Computed values

Crystal	Symmetry	Method	Bulk modulus B [GPa]
Ga₉Lu₃Pt₂	Imm2, No. 44	r2SCAN	96
alpha-Ni₂O₇P₂	P2₁/c, No. 14	r2SCAN+U	138
hexagonal OZr	P-62m, No. 189	r2SCAN	211
Al₂PbTe₄	P4/nbm, No. 125	r2SCAN+rVV10	33
AgF₅Zn₂	C2/m, No. 12	r2SCAN	70
PtSiTi	Pnma, No. 62	r2SCAN	204
AgBi₂ClSe₃	P2₁/m, No. 11	r2SCAN+rVV10	50
thortveitite-type In₂O₇Si₂	-	r2SCAN+rVV10	173